When Sr₃CaMn₂FeO₁₀ (I4mm) is calculated with r²SCAN, the formation energy is -2.57 eV/atom.